Calculated properties

[PBEsol] BeZn3S4 in P-43m (remark: doubtful: two programs disagree under PBEsol): lowest ω_opt(Γ) (< 0 if imaginary) = 92.98 cm⁻¹
[MACE-MPA-0 (machine-learned potential)] YGe₃ in Cmcm, +1.6% biaxial strain in the (010) plane: lowest ω_opt(Γ) (< 0 if imaginary) = -45.95 cm⁻¹
[Stillinger-Weber (force field)] Zn₅S₄Te in P3m1, -2% uniaxial strain along [1-100]: lowest ω_opt(Γ) (< 0 if imaginary) = 23.53 cm⁻¹
[r2SCAN+D3(BJ)] LiS₈ in P1̄, at 6 GPa: lowest ω_opt(Γ) (< 0 if imaginary) = 63.45 cm⁻¹
[SevenNet-l3i5 (machine-learned potential)] LaGaOS₂ in Pca2₁: lowest ω_opt(Γ) (< 0 if imaginary) = 48.20 cm⁻¹
[rVV10] CuSnS₃ in R3̄, -2.25% uniaxial strain along [0001]: lowest ω_opt(Γ) (< 0 if imaginary) = 55.03 cm⁻¹
[r²SCAN] In₂GaP₂As in I4̄m2: lowest ω_opt(Γ) (< 0 if imaginary) = 55.01 cm⁻¹, κ_l,avg (300 K) = 22.77 W m-1 K-1, κ_lat ⊥ c at 300 K = 25.25 W m-1 K-1, isotopically pure lattice thermal conductivity κ_pure at 300 K, averaged over x, y and z = 22.99 W m-1 K-1
[PBEsol] Mg3CdZn2S6 in P3m1: lowest ω_opt(Γ) (< 0 if imaginary) = 35.10 cm⁻¹, one-third of the trace of the high-frequency dielectric tensor = 5.066, κ_l,avg (300 K) = 8.765 W m-1 K-1, κ_lat ⊥ c at 300 K = 11.09 W m-1 K-1, isotopically pure lattice thermal conductivity κ_pure at 300 K, averaged over x, y and z = 9.104 W m-1 K-1, directionally averaged long-wavelength refractive index = 2.251
[r2SCAN+D3(BJ)] Ti₂WMoS₂Se₆ in Pmm2, +2% biaxial strain in the (010) plane, other dimensions held: lowest ω_opt(Γ) (< 0 if imaginary) = 20.74 cm⁻¹
[PET-OMat-S (machine-learned potential)] CaYCuAl in F4̄3m: lowest ω_opt(Γ) (< 0 if imaginary) = 77.26 cm⁻¹
[PET-OMat-S (machine-learned potential)] Sc3NiGa3Si2 in P-62m: lowest ω_opt(Γ) (< 0 if imaginary) = 127.5 cm⁻¹
[r²SCAN] wurtzite InSb, +3.6% shear strain between [1-100] and [0001]: lowest ω_opt(Γ) (< 0 if imaginary) = 31.26 cm⁻¹
[PBEsol] Rb₂BaSn₂Te₄ in C2/m, on the lattice of Cs2BaSn2Te4: lowest ω_opt(Γ) (< 0 if imaginary) = 34.07 cm⁻¹
[r²SCAN] Ti3Ta2NbMn3Ru3 in Cmm2: lowest ω_opt(Γ) (< 0 if imaginary) = 118.5 cm⁻¹
[PBEsol] SrSb₂SnO₆ in R3, +4.5% uniaxial strain along [0001], other dimensions held: lowest ω_opt(Γ) (< 0 if imaginary) = 55.34 cm⁻¹, one-third of the trace of the high-frequency dielectric tensor = 4.027, directionally averaged long-wavelength refractive index = 2.007, birefringence Δn (n_e − n_o) = -0.051
[r²SCAN] BaCdCO₃F₂ in P6₃/m, on the lattice of BaZnCO3F2: lowest ω_opt(Γ) (< 0 if imaginary) = 71.75 cm⁻¹, one-third of the trace of the high-frequency dielectric tensor = 2.947, directionally averaged long-wavelength refractive index = 1.717, birefringence Δn (n_e − n_o) = -0.106
[r²SCAN] BeCuAgGeTe4 in I-4: lowest ω_opt(Γ) (< 0 if imaginary) = 47.51 cm⁻¹
[PET-OMAD-S (machine-learned potential)] NiAl₃ in C2/m, +2% uniaxial strain along [100]: lowest ω_opt(Γ) (< 0 if imaginary) = 78.40 cm⁻¹
[MACE-MPA-0 (machine-learned potential)] L12 MnPt3 in Pm-3m, +1% biaxial strain in the (111) plane: lowest ω_opt(Γ) (< 0 if imaginary) = 108.3 cm⁻¹
[PET-OMAD-S (machine-learned potential)] Sn4SiGe5 in R3m: lowest ω_opt(Γ) (< 0 if imaginary) = 29.06 cm⁻¹
[r²SCAN] CaMg₂P₂ in P3̄m1, -3.6% uniaxial strain along [0001]: lowest ω_opt(Γ) (< 0 if imaginary) = 174.8 cm⁻¹, κ_l,avg (300 K) = 10.36 W m-1 K-1, κ_lat ⊥ c at 300 K = 10.42 W m-1 K-1, c-axis phonon thermal conductivity κ_ph at T = 300 K = 10.24 W m-1 K-1, isotopically pure lattice thermal conductivity κ_pure at 300 K, averaged over x, y and z = 10.69 W m-1 K-1
[PET-MAD-S 1.6 (machine-learned potential)] Mg₂CdSn₂Te₅ in R3m: lowest ω_opt(Γ) (< 0 if imaginary) = -25.01 cm⁻¹
[PET-MAD-S 1.6 (machine-learned potential)] Nb₂W₂CN₃ in P3m1: lowest ω_opt(Γ) (< 0 if imaginary) = 98.27 cm⁻¹
[PBEsol] Mg₄La in I4/m: lowest ω_opt(Γ) (< 0 if imaginary) = 81.60 cm⁻¹, phonon-limited basal-plane resistivity at 300 K = 51.65 μΩ cm, 300 K lattice-scattering resistivity along c = 39.61 μΩ cm, λ_e-ph = 0.398, electronic MFP λ_e (T = 300 K) = 5.418 nm